Simulation summary

We ran DFT-PBEsol on a two-dimensional crystal of AsMn2PS6 (ε_biax = +3% in plane) (remark: doubtful) and found that its ionization energy is 4.98 eV. We ran DFT-PBEsol on Al3InO6 (R3, rhombohedral) (remark: without LO-TO splitting) and found that its top optical phonon is 702 cm-1. When Fe3O6Te (R3, rhombohedral) is calculated with DFT-PBEsol, the net moment is 0.44 μB/atom. When S4VZr (Pc, monoclinic) (NSP calculation) is calculated with B3LYP, the calculated band gap is 0.00 eV. We ran DFT-r2SCAN on GaS2SbTe (Imm2, orthorhombic) (pressure: 4 GPa) and found that its volume is 26.6 Å³/atom. When GePb (P63mc, hexagonal) (-0.75% isotropic strain within the (11-20) plane) is calculated with LAK, the volume is 34.2 Å³/atom. We ran RPBE on Pb5S4Se (I-4m2, tetragonal) (remark: doubtful) and found that its hole mass (harmonic mean over directions) is 0.675 m_e. We ran SCAN on Co5Pd (R32) (-2% uniaxial strain along [1-100]) and found that its net moment is 1.56 μB/atom.